formula  symmetry  method  electronic density of states near the Fermi level (within about 0.2 eV) [states/eV per atom]  avg. Fermi velocity vF [10⁵ m/s]  unscreened plasma energy averaged over polarisation directions [eV]  ab-plane unscreened plasma frequency [eV]  free-carrier plasma energy in the c direction [eV]  ρ × λ (directional average) [10⁻¹⁶ Ω m²]
Ru2Pt  I4/mmm  r²SCAN+rVV10  0.841  5.670  7.870  8.661  5.984  5.402